Simulation summary

Ga<sub>3</sub>Pd<sub>2</sub>Y<sub>2</sub> [C2/m], neutral Ga vacancy (6-fold site), 28-atom simulation cell by vdW-DF-C09 → electronic DOS in a window of about ±0.4 eV centered on the Fermi energy 0.609 states/eV per atom